{"formula": "Pb4CdS3Se2", "sg": "R3m", "case": "(11-20) in-plane biaxial strain of +1.5%, no out-of-plane cell relaxation", "xc": "DFT-HSE06", "calculated smallest direct gap [eV]": 1.252, "energy relative to the unstrained cell [meV/atom]": 3.286, "mean in-plane stress, positive in tension [GPa]": 1.031}